First-principles data

* low-density non-crystalline InGaZnO4 (mass density 4.75 g/cm³), O atom (bonded to 2 In and 1 Zn; 3.50 Å from the defect) at interstitial H (charge -1; as a hydroxyl; nearest metals Zn at 2.4 Å, In at 2.6 Å, In at 2.6 Å, In at 2.9 Å and Zn at 3.2 Å): r2SCAN (remark: not checked against measurements; a learned potential made the glass; it may ionize in a larger cell; metals trap two of the electrons, and in HSE06 such forms are almost never as stable as charge +1; without the cell's charged background, about 0.2 eV higher per unit of positive charge; with the core hole its sign may differ) initial-state O 1s binding-energy shift (relative to its element's mean in the defect-free film) -0.35 eV, initial-state O 1s binding-energy shift (relative to the same atom without the defect) 0.03 eV